First-principles data

According to SevenNet-0 (machine-learned potential), PbTe2 [No. 140] ([110]–[001] shear strain: +6.75%) has an energy relative to the unstrained cell of 7.441 meV/atom and a shear stress of 1.026 GPa. According to r2SCAN, SnAgBaNaTe3S [No. 1] has a hole mass (harmonic mean over directions) of 1.022 m_e and a highest zone-centre vibration of the computed cell of 324.5 cm⁻¹. At the r2SCAN level, hexagonal rhodium monoboride shows a volume of 10.1 Å³/atom. At the rVV10 level, TiZrHfSe6 [No. 149] (remark: without LO-TO splitting) shows a highest zone-center phonon of 239 cm-1.